Task: estimate the transition-state theory on r2SCAN+rVV10 with PBEsol's prefactor result for an isolated Cu adatom at an Mn-alloyed close-packed step edge on Cu(100) (Mn in alternate edge sites) (remark: this method missed its lab check on barriers; the added element's arrangement is assumed; the prefactor is assumed, and may be tenfold off).
Answer: push-out rate per path for descending the step at 25 °C 87000 s⁻¹, push-out rate per path for descending the step at 100 °C 3e+06 s⁻¹, push-out rate per path for descending the step at 250 °C 1.7e+08 s⁻¹ and push-out rate per path for descending the step at 400 °C 1.5e+09 s⁻¹